Computed values

- tetragonal YNbSi (1 0 0) surface (space group P4/nmm, No. 129), 9.9 Å film: DFT (LDA) WF 3.3 eV
- HfCo2B2 (space group I4/mmm), C substituting for B, 1 in 10: r2SCAN+SOC DOS near EF (about ±0.4 eV) 0.385 states/eV per atom
- AuAg2In (space group I4/mmm): DFT (r2SCAN) DOS near EF (about ±0.2 eV) 0.292 states/eV per atom, average electron speed at the Fermi level 11.86 10⁵ m/s
- orthorhombic Ag2GeS2Te (space group Imm2, No. 44), cadmium substituting for silver (Cd_{Ag}), 10% Cd: PBEsol+D3(BJ) computed HOMO-LUMO energy gap ΔEHL 0.000 eV
- hexagonal Zr3Ti3Sn2Si (space group P-62m, No. 189): DFT (r2SCAN) formation enthalpy -0.7 eV/atom
- CaInN (space group P4/nmm), (100) surface, 10.9 Å film: DFT (PBEsol) E_surf 0.9 J m-2
- pyrite-type GeN2, rhodium substituting for germanium (Rh_{Ge}), 1 in 16: hybrid DFT (HSE06) computed max. energy gap near EF 2.923 eV, computed HOMO-LUMO energy gap ΔEHL 0.345 eV, M_tot per cell 1 μB, maximum atom-resolved spin moment 0.382 μB
- Pt7Ag (space group Fm-3m), neutral H interstitial, 32-atom cell, Pt-rich: r2SCAN+SOC formation energy E_f 0.6 eV
- DyAg2In (space group Fm-3m), (110) surface, 4.9 Å film: PBEsol+D3(BJ)+U (remark: doubtful: the cells may be in different spin or electronic states, so their differences needn't come from the stated change) DOS near EF (about ±0.2 eV) 0.734 states/eV per atom, spin polarization near the Fermi level 5.06 %, maximum atom-resolved spin moment 5.036 μB
- orthorhombic Y2MnS4 (space group Cmc2_1, No. 36), nitrogen substituting for sulfur (N_{S}) (site 4 of 4), 1 in 16: DFT (PBEsol) (remark: not the ground state) substitutional energy 1.6 eV
- cubic Ti6PdSb (space group Pm-3, No. 200), cobalt substituting for palladium (Co_{Pd}), 1 in 4: MS0 (remark: doubtful: the average over energy may be far from the value at the Fermi level itself, and can even change the other way) DOS near EF (about ±0.4 eV) 1.083 states/eV per atom
- Li3AcAsP (space group C2/m): DFT (PBEsol) incompressibility 54 GPa
- trigonal Co2AuCu3Sn6 (space group P312, No. 149): PET-OMat-S (machine-learned potential) mean atomic volume 19 Å³ per atom
- hexagonal Ca2MgRh3 (10-10) surface (space group P6_3/mmc, No. 194), 14.2 Å film: r2SCAN+rVV10 E_surf 1.5 J m-2
- rhombohedral ordered Sn0.4Ge0.6Te (space group R3m, No. 160): DFT (r2SCAN) (remark: doubtful: it includes the strain energy of another functional's geometry) formation enthalpy -0.1 eV/atom
- rhombohedral Nb3Mo3CoAl (space group R3, No. 146): PBEsol+DMFT largest lasting magnetic moment of any d shell in the paramagnetic regime 0.599 μB, max. instantaneous d moment 1.776 μB
- rhombohedral La2Ir3Ga (space group R-3m, No. 166), neutral lanthanum antisite on the gallium site (La_{Ga}), 24-atom cell: DFT (PBEsol) DOS near EF (about ±0.4 eV) 0.591 states/eV per atom
- monoclinic SnC2O4 (space group C2/c, No. 15): RS-DDH computed max. energy gap near EF 4.825 eV, computed HOMO-LUMO energy gap ΔEHL 4.825 eV
- cubic Hg3S2F2 (space group I2_13, No. 199), neutral mercury-site vacancy (V_{Hg}), 28-atom cell, from the pure elements: hybrid DFT (HSE06) (remark: doubtful: the cell, or its vacuum, may be too small for this result) formation energy E_f 1.8 eV
- hexagonal Sc2CS (space group P6_3/mmc, No. 194): N12 DOS near EF (about ±0.2 eV) 0.072 states/eV per atom
- ZrNbMn2 (space group Fm-3m): DFT (PBEsol) lowest optical phonon frequency at Γ (imaginary shown as negative) 221.7 cm⁻¹
- rhombohedral Sc4Pt2AuAg (11-20) surface (space group R-3m, No. 166), 9.3 Å film: DFT (LDA) (remark: doubtful: it includes the strain energy of another functional's geometry) E_surf 1.5 J m-2
- tetragonal Ag2HgI4 (1 0 1) surface (space group I-42m, No. 121), 17.0 Å film: DFT (LDA) (remark: doubtful: it includes the strain energy of another functional's geometry) E_surf 0.2 J m-2
- tetragonal NiAlS2 (space group I-42d, No. 122), neutral aluminum antisite on the nickel site (Al_{Ni}), 32-atom cell: DFT (r2SCAN) DOS near EF (about ±0.4 eV) 0.324 states/eV per atom, spin polarization near the Fermi level -95.44 %, M_tot per cell 5 μB, maximum atom-resolved spin moment 0.779 μB